| Formula | Space group | Case | Functional | Result |
|---|---|---|---|---|
| Cd2AuNbF6 | P-31m | - | DFT-r2SCAN | width of the transparency window above the lowest plasmon 0.53 eV; spectral width of the hyperbolic region 2.82 eV; chroma 14; CIELAB L* 83; CIELAB red–green component -1; b* value 14 |
| Th3Be2Si3H | P-62m | compare: mixture | BEEF-vdW | BEEF-vdW formation energy -0.582 eV atom⁻¹; σ(ΔEf) over the BEEF-vdW ensemble 0.080 eV atom⁻¹; spread of ΔE = E − E(competing-phase mixture) 38 meV/atom; fraction of ensemble samples in which its formation from the competing phases is energetically favourable 4 % |